Simulation summary

r2SCAN+rVV10 predicts that Cu4 O4 S1 Te1 (P2_13, cubic) has a volume of 14.2 Å³/atom.

DFT (r2SCAN) predicts that ScHfTi2CoPd11 (Amm2) has a formation energy of -0.70 eV/atom.

hybrid DFT (HSE06) predicts that Br3 Li1 Sn1 (R3c, rhombohedral) has a theoretical band gap of 3.75 eV.

r2SCAN+rVV10 gives NbCO4 (P21/c) a magnetic moment of 0.00 μB/atom.